Computed values

According to r2SCAN ΔSCF on HSE06 geometries, a Si atom (bonded to 4 O at 1.57 to 1.74 Å; 2.4 Å from the defect's centre; 2.1 Å into the amorphous SiO2 from the interface) at interstitial H (charge +1; 3.0 Å into the amorphous SiO2 from the interface) in a stack of SiO2 layer on the (110) surface of silicon (remark: atoms' shifts narrowly missed their lab check; one small model of the interface; the frozen core made Si's shifts 12% too large in test molecules) has a core-level Si 2p binding-energy shift (relative to the same atom without the defect) of 1.48 eV.